| crystal | space group | functional | bulk modulus [GPa] |
|---|---|---|---|
| Mg2TeSe | No. 123 | r²SCAN | 57 |
| CaCu2Sn2 | No. 12 | r²SCAN | 69 |
| La5Au2C2 | Pbam | r²SCAN | 50 |
| CaPd8Al4 | No. 139 | r²SCAN | 143 |